Computed values

According to HSE06, the (100) surface plane of MgZn₂Se₃ (space group I4̄m2, tetragonal) (8.1 Å thick) has an average nearest-neighbor distance ⟨dNN⟩ of 2.440 angstrom, a vertical distance between the film's topmost and bottommost nuclei of 6.575 angstrom and a minimum distance between any two atoms of 2.409 angstrom. According to r2SCAN, the (100) surface plane of SrCuNiF₆ (space group C2, monoclinic) (8.1 Å thick) has an electron affinity χ of 5.58 eV. At the PBEsol level, a (100) film of Sc3PdO (about 9 Å thick (on the ordered crystal's own axes)) shows an electronic DOS in a window of about ±0.2 eV centered on the Fermi energy of 0.945 states/eV per atom. According to LDA, substitutional antimony on the lead site (next to 5 S and 1 Se) in Pb₃S₂Se (space group P4/mmm, tetragonal) (1-in-12 replacement) has a calculated electronic gap between occupied and empty levels of 0.000 eV. At the r2SCAN level, substitutional molybdenum on the iron site (site 2 of 5) in MnFe₅PdNi₃ (space group P4mm, tetragonal) (20% Mo substitution) shows an a of 2.616 angstrom, a lattice constant c of 18.21 angstrom, a mean distance between the dopant and its 12 nearest neighbours of 2.638 angstrom and a volume change per atom of 2.831 %. According to HISS, the (110) surface plane of Fe₄IrAl₅ (space group P4/mmm, tetragonal) (8.2 Å thick) (remark: doubtful) has a WF of 4.71 eV. According to vdW-DF-cx, Ba₂LaFeO₆ (space group Fm3̄m, cubic) (remark: not the ground state) has a largest on-site spin moment of 2.355 μB. At the r²SCAN+rVV10 level, Te substituting for V in α-Cu3V2O8 (space group P-1) (1 in 4) shows a substitutional energy of 6.44 eV. According to r²SCAN+D3(BJ), the (010) surface plane of Ca₃Zn₂Ge₄ (space group C2/m, monoclinic) (6.3 Å thick) has a calculated energy gap of 0.00 eV. At the HSE06 level, Ag2AuGaF6 (space group C2/m) shows an electron band mass of 0.87 m₀. At the MACE-MPA-0 (machine-learned potential) level, ordered Ba₀.₅Sr₀.₅ZrO₃ (space group I4̄2m, tetragonal) (remark: without LO-TO splitting) shows a highest-frequency Γ mode without LO–TO splitting of 745 cm⁻¹. At the GW (G0W0@r²SCAN) level, substitutional barium on the calcium site in orthorhombic calcium difluoride (6.25% Ba substitution) shows a calculated largest spacing between adjacent energy levels near the Fermi level of 10.94 eV and a calculated electronic gap between occupied and empty levels of 10.94 eV. Experimentally, undoped CaF2 (Fm-3m) has a band gap of 12.6 eV. At the TM level, Fe substituting for Sc in Sc2C (space group P-3m1) (1 in 18) shows an electronic DOS in a window of about ±0.4 eV centered on the Fermi energy of 0.776 states/eV per atom, a degree of spin polarisation around EF of -12.08 %, a net magnetic moment of the simulation cell (spin only) of 2.291 μB and a largest on-site spin moment of 2.384 μB. According to LAK, neutral oxygen at an interstitial site in scandium sesquiselenide (space group P3̄1c, trigonal) (40-atom host supercell, Se-rich regime) (remark: doubtful: it includes the strain energy of another functional's geometry) has a ΔEf of -1.49 eV. According to PBEsol, the (010) surface plane of ordered Zr₀.₅Ti₀.₅MoC₂ (space group C2/m, monoclinic) (7.7 Å thick) has a surface energy σ of 3.18 J/m^2. According to HSE06, the (100) surface plane of Ag₂Cu₇ (space group C2/m, monoclinic) (15.6 Å thick) has an electronic DOS in a window of about ±0.2 eV centered on the Fermi energy of 0.220 states/eV per atom. At the HSE06 level, NaO₂Br (space group P2₁/c, monoclinic) shows an a of 4.403 angstrom, a length of lattice vector b of 11.30 angstrom, a lattice constant c of 6.517 angstrom and an interaxial angle β in the conventional cell of 117.3 degrees. At the LDA level, the (010) surface plane of Cd₂HgSeTe₂ (space group Cm, monoclinic) (6.8 Å thick) (remark: doubtful: it includes the strain energy of another functional's geometry) shows a surface energy σ of 0.34 J/m^2. According to r2SCAN, Mg₅PbGe₆O₁₈ (space group C2/c, monoclinic) (widely separated impurity pair) has a pairwise interaction energy ΔE_int (positive = repulsive) of -0.420 eV. According to WC, the (112̄0) surface plane of ordered In₀.₅Al₀.₅As₀.₅Sb₀.₅ (space group P3m1, trigonal) (8.6 Å thick) has a valence band maximum below the vacuum level of 4.90 eV. At the HSEsol level, the (112̄0) surface plane of V₂AlN (space group P6₃/mmc, hexagonal) (5.7 Å thick) shows an electronic DOS in a window of about ±0.2 eV centered on the Fermi energy of 0.489 states/eV per atom. According to r2SCAN, the (001) surface plane of TiRuO₃ (space group P2₁/m, monoclinic) (13.4 Å thick) has a calculated lowest direct bandgap of 1.129 eV. At the r2SCAN level, K2LiGaP2 (space group Ibam) shows a calculated energy gap of 1.87 eV. According to PET-OMat-S (machine-learned potential), substitutional indium on the zinc site in ordered Cd₀.₅Zn₀.₅Te (space group R3m, rhombohedral) (1-in-7 replacement) has a substitutional energy of 0.53 eV. At the HSE06 level, substitutional arsenic on the nitrogen site in La₄NS₃Cl₃ (space group P6₃mc, hexagonal) (1-in-4 replacement) (remark: doubtful: it includes the strain energy of another functional's geometry) shows a substitutional energy of 3.43 eV. According to MACE-MPA-0 (machine-learned potential), NbFe4Pt5 (space group P4/mmm) (remark: without LO-TO splitting) has a highest-frequency Γ mode without LO–TO splitting of 239 cm⁻¹. At the PBEsol level, Pb₂ZnReO₆ (space group I4/m, tetragonal) shows a mean atomic volume of 12.6 Å3/atom. According to HSEsol, a (001) film of MgZrN₂ (~11 Å thick ({11-20} of the parent hexagonal lattice), outermost Mg replaced by Ca) has a calculated lowest direct bandgap of 2.163 eV. According to HSE06, CoPdGe₄ (space group R3̄m, rhombohedral) has an electronic DOS in a window of about ±0.4 eV centered on the Fermi energy of 0.252 states/eV per atom. According to revTPSS, substitutional nitrogen on the oxygen site (site 5 of 5) in MgZrTiO₅ (space group Cmc2₁, orthorhombic) (10% N substitution) has a net magnetic moment of the simulation cell (spin only) of 1 μB and a largest on-site spin moment of 0.542 μB. According to PET-OMat-S+D3(BJ) (machine-learned potential), ordered W₀.₅Mo₀.₅S₀.₅TeSe₀.₅ (space group Pm, monoclinic) has a mean atomic volume of 22.0 Å3/atom. At the rVV10 level, a neutral phosphorus self-interstitial in ZnP₂O₄H₄ (space group Pmma, orthorhombic) (supercell size: 44 atoms) shows a calculated largest spacing between adjacent energy levels near the Fermi level of 1.743 eV and a calculated electronic gap between occupied and empty levels of 1.170 eV.